DFT results

Formula; Space group; System; Method; Remark; Result; measured
AuBaGeMgSi; C222_1; -; OFR2; -; near-Fermi-level density of states (DOS, window half-width ≈ 0.4 eV) 0.285 states/eV per atom; -
NbS6Sn2; -; Sb_{Sn} in a sheet, 1 out of 8; HSE06; -; near-Fermi-level density of states (DOS, window half-width ≈ 0.4 eV) 0.159 states/eV per atom; -
AlCCo2Y(100) surface; Cmcm; film 5.7 angstroms in thickness; HSE06; -; workfunction 4.16 eV; -
SrCuSF; P4/nmm; (100) surface, 9.7 Å film; r2SCAN; -; electron affinity 1.78 eV; -
AuCa2Pt; Fm-3m; N_{i}⁰, 32-atom simulation cell, with respect to the elemental phases; PET-OMat-S (machine-learned potential); -; energy of formation 0.28 eV; -
Heusler Co2GaV; -; -; PBEsol+DMFT; -; "largest screened d-shell local moment in the paramagnetic phase 0.561 μB; maximum short-time (τ = 0) d-shell moment 1.822 μB"; -
Al8Ga4La2PdPt; I4/mmm; -; HSE06; -; formation energy from the elements -0.76 eV atom⁻¹; -
Br3HgRb(110) surface; C2/m; film 8.3 angstroms in thickness; HSE12s; -; electron affinity 3.73 eV; -
AtBaBiSr(11-20) surface; R3m; film 7.5 angstroms in thickness; rMS-RPBEl; -; electron affinity 2.39 eV; -
V2Sn; I4/mmm; (100) surface, 4.8 Å film; r2SCAN; -; "average nearest-neighbor distance ⟨dNN⟩ 2.501 Å; film thickness (nucleus to nucleus) 3.942 Å; minimum nearest-neighbour distance 2.388 Å"; -
Nb6Sn6Sr; P6/mmm; Nb_{Sn}⁰ (site 3 of 3), 26-atom simulation cell, with respect to the elemental phases; r2SCAN; -; energy of formation 2.08 eV; -
La5LuO9; P3m1; -; PBEsol; -; "cell parameter a 3.856 Å; lattice parameter c 17.92 Å"; -
Fe5Si; P-3m1; -; PBEsol+DMFT; -; "largest screened d-shell local moment in the paramagnetic phase 2.209 μB; maximum short-time (τ = 0) d-shell moment 2.532 μB"; -
Cl6NbRb(11-20) surface; R-3m; film 4.8 angstroms in thickness; HSE12s; -; theoretical energy band gap 3.70 eV; -
CSc3Si; Pm-3m; -; revTPSS; -; formation energy from the elements -0.78 eV atom⁻¹; -
La2Pd3IrSn4; C222; Zn substituting for Pd (4-fold site), 1 in 9; optB88-vdW; doubtful: it includes the strain energy of another functional's geometry; substitution energy 0.87 eV; -
AsScSr(100) surface; P4/nmm; film 19.1 angstroms in thickness; MS-B86bl; -; near-Fermi-level density of states (DOS, window half-width ≈ 0.2 eV) 0.796 states/eV per atom; -
IrMo(110) surface; P4/mmm; film 7.7 angstroms in thickness; r²SCAN+SOC; -; near-Fermi-level density of states (DOS, window half-width ≈ 0.2 eV) 0.940 states/eV per atom; -
Ag2AuF6Ga(010) surface; C2/m; film 17.1 angstroms in thickness; r2SCAN; -; E_vac − E_VBM 6.63 eV; -
15R-CSi; -; -; r2SCAN; -; "cell parameter a 3.078 Å; lattice parameter c 37.77 Å"; a = 3.08, c = 37.801 Å (15R)
Ge2NdRh2(100) surface; I4/mmm; film 8.2 angstroms in thickness; PBEsol; doubtful; "near-Fermi-level density of states (DOS, window half-width ≈ 0.2 eV) 1.412 states/eV per atom; electron spin polarization in an energy window around EF 65.47 %"; -
Mo3S7TaTe; P3m1; Ta_{i}⁰, 36-atom simulation cell, with respect to the elemental phases; rev-vdW-DF2; doubtful: it includes the strain energy of another functional's geometry; energy of formation 1.68 eV; -
HfO3Pb(110) surface; C2/m; film 3.7 angstroms in thickness; r2SCAN; -; electron affinity 1.79 eV; -
CuF6LiNa(11-20) surface; P312; film 7.5 angstroms in thickness; HSE03; doubtful: this k-mesh is coarse for a metal; E_vac − E_VBM 8.92 eV; -
GeHfO4; C2/c; V_{O}⁰, supercell of 24 atoms; optB86b-vdW; -; "theoretical max. energy gap near EF 2.852 eV; theoretical E_LUMO − E_HOMO 2.852 eV"; -
Au2Cu2Sn3Bi; P3m1; (11-20) surface, 4.3 Å film; PBEsol; doubtful; near-Fermi-level density of states (DOS, window half-width ≈ 0.2 eV) 0.416 states/eV per atom; -
C6Hf2Ta6V; Immm; -; PET-OMat-S (machine-learned potential); -; formation energy from the elements -0.64 eV atom⁻¹; -
Co2Ni; -; thin film exposing the (001) face, approximately 10 Å thick, {100} in cubic notation, with iron replacing the outermost cobalt; HSEsol; -; workfunction 4.60 eV; -
O8U3; P-31m; -; PBEsol+U; -; highest spin moment of any atom 1.267 μB; -
HfMoS2Te2; Cm; -; MS-PBEl; -; near-Fermi-level density of states (DOS, window half-width ≈ 0.4 eV) 0.402 states/eV per atom; -
B4CeNi; I4/mmm; V_{Ni}⁰, supercell of 24 atoms; r²SCAN+rVV10; -; near-Fermi-level density of states (DOS, window half-width ≈ 0.4 eV) 0.744 states/eV per atom; -
Al4CuIr3; P4/mmm; -; r2SCAN; -; near-Fermi-level density of states (DOS, window half-width ≈ 0.2 eV) 0.192 states/eV per atom; -